We ran r2SCAN+D4 on the hexagonal Na2ThF6 (10-10) surface (P-62m) (d_slab = 10.4 Å) and found that its EA is 1.1 eV.
When a (010) slab of cadmium zinc sulfide (Cd$_{3}$Zn$_{2}$S$_{5}$) (Cm, #8) (5.9 Å film) is calculated with GGA-PBEsol, the EA is 4.0 eV.
When a (10$\bar{1}$0) slab of tin germanide (SnGe) (P6$_{3}$mc, #186) (11.2 Å film, hydrogen-capped) is calculated with LDA, the EA is 4.2 eV.
When a (100) slab of lithium silver fluoride (LiAgF$_{2}$) (Pmn2$_{1}$, #31) (6.3 Å film) is calculated with GGA-PBEsol, the EA is 4.6 eV.
When a (100) slab of yttrium aluminum nitride (YAl$_{2}$N$_{3}$) (P2$_{1}$/m, #11) (11.1 Å film) is calculated with GGA-PBEsol, the EA is 2.8 eV.
We ran HSE06@PBE on a (100) slab of orthorhombic zinc germanium nitride (Pna2$_{1}$, #33) (8.3 Å film) and found that its EA is 4.2 eV.
We ran LDA on a sheet of 1T-HfS2 (P-3m1) (1 layer) and found that its EA is 5.3 eV.
We ran GGA-PBE on a (110) slab of titanium tin sulfide (TiSnS$_{4}$) (Imma, #74) (7.6 Å film) and found that its EA is 5.6 eV.
When a (100)-oriented film of hafnia (about 9 Å thick, with Ti for the outermost Hf) is calculated with GGA-PBEsol, the EA is 4.3 eV.
We ran HSE06@PBE on a two-dimensional structure of Hg$_{2}$Sb$_{2}$Se$_{5}$S (remark: doubtful) and found that its EA is 4.7 eV.
We ran RPBE on a (100) slab of indium gallium arsenide (In$_{4}$GaAs$_{5}$) (Imm2, #44) (8.6 Å film) and found that its EA is 3.9 eV.
We ran HSE06@PBE on a (11$\bar{2}$0) slab of Zn$_{2}$SeTe (P3m1, #156) (6.1 Å film) and found that its EA is 3.2 eV.
We ran GGA-PBE on a (110) slab of lithium gallium sulfide (I$\bar{4}$2d, #122) (8.0 Å film) and found that its EA is 3.6 eV.
We ran r²SCAN on a (10$\bar{1}$0) slab of hexagonal cadmium telluride (15.9 Å film) and found that its EA is 4.0 eV. Measurements on CdTe (F-43m) find an electron affinity of 4.4 eV (approximate value).
When a two-dimensional structure of sodium hexabromorhenate is calculated with GGA-PBEsol, the EA is 5.2 eV.
When a (010) slab of monoclinic sodium hydroxide (10.1 Å film) is calculated with GGA-PBEsol, the EA is 1.4 eV.
When the (001) surface of HfTiO4 (P2/c) (7.7 Å film) is calculated with GGA-PBE, the EA is 3.7 eV.
When a (010) slab of Be$_{3}$ZnSTeSe$_{2}$ (Cm, #8) (3.8 Å film) is calculated with r2SCAN+D4, the EA is 3.5 eV.
When a two-dimensional structure of Hf$_{2}$ZrSeS$_{5}$ is calculated with GGA-PBE, the EA is 5.1 eV.
When a (010) slab of tin silicide (SnSi$_{5}$) (Imm2, #44) (17.8 Å film, hydrogen-capped) is calculated with LDA, the EA is 3.9 eV.
When a (11$\bar{2}$0) slab of HgZnSeTe (R3m, #160) (4.2 Å film) is calculated with LDA, the EA is 3.8 eV.
We ran WC on a (11$\bar{2}$0) slab of Zn$_{2}$SSe (R3m, #160) (4.0 Å film) and found that its EA is 3.2 eV.
We ran LDA on a (11$\bar{2}$0) slab of GeSi$_{2}$ (P$\bar{3}$m1, #164) (5.8 Å film, hydrogen-capped) and found that its EA is 3.4 eV.
We ran LDA on a (010) slab of SnGeO$_{4}$ (Cmmm, #65) (13.3 Å film) and found that its EA is 7.1 eV.